Computed values

| compound | symmetry | system | method | remark | result |
|---|---|---|---|---|---|
| (211)-oriented KInTe$_2$ surface | I4/mcm | KIn-terminated, with Te beneath, from the bulk band edges | HSE06 hybrid DFT | - | E$_{vac}$ − E$_{VBM}$ 5.04 eV |
| BaCa$_2$(CO$_3$)$_2$F$_2$ | Cmcm | substitutional K on the Ba site (K$_{\mathrm{Ba}}$) | r2SCAN with HSE06 band edges | further charges may be stable | (0/-1) thermodynamic transition level above the valence band edge 1.62 eV; (0/-1) thermodynamic transition level below the conduction band edge 5.16 eV |
| (010)-oriented MgZn$_3$F$_8$ surface | Cm | MgZn$_3$F$_8$-terminated, with MgZn$_3$F$_8$ beneath, from the bulk band edges | r2SCAN meta-GGA | - | E$_{vac}$ − E$_{VBM}$ 8.01 eV |
| (110)-oriented Pd$_4$Sb surface | I4/m | terminated by a half-occupied layer of Sb, with Pd beneath | r2SCAN meta-GGA | - | surface formation energy 1.30 J/m² |